First-principles data

amorphous SiO2 with 4.1 OH per 100 Å² of surface, reaction O-H* + Ru(EtCp)(NC4H4) → O-Ru(EtCp)* + pyrrole (Ru(EtCp)(NC4H4) = (ethylcyclopentadienyl)(pyrrolyl)ruthenium) at a full inhibitor layer of acetic acid (bound by AcOH + OH* → C2H3O2* + H2O; 3.4 per nm²), less one molecule per cell,, 1.45 nm² slab cell, gas phase at 10 Pa / transition-state theory on r2SCAN+rVV10 (remark: not checked against measurements; one patch of a glass that a learned potential made; the slab has a lower form; with estimated vibrations) / log10 of the net rate per site in s⁻¹, ignoring competing reactions (150 °C): -7.1 / log10 of the net rate per site in s⁻¹, ignoring competing reactions (250 °C): -6.1 / log10 of the net rate per site in s⁻¹, ignoring competing reactions (350 °C): -5.5